With ωB97M-V with measured sublimation enthalpies, we obtain for Ni(s) formation from Ni(CH2CHCH2)2(g) and 12 N2O(g) with 6 CO2(g), 5 H2(g) and 12 N2(g) as by-products (remark: this method missed its lab check) a ΔH(298 K) of reaction of -37.55 eV.
With ωB97M-V with measured sublimation enthalpies, we obtain for the reaction Mo((CH3)3CN)2(N(CH3)2)2(g) + CH3CH(CH3)OH(g) → Mo(s) + 2 CH3C(CH3)NH(g) + CH3C(CH3)O(g) + 2 CH3NCH2(g) + 2 CH4(g) (remark: this method missed its lab check) a ΔH(298 K) of reaction of 0.79 eV.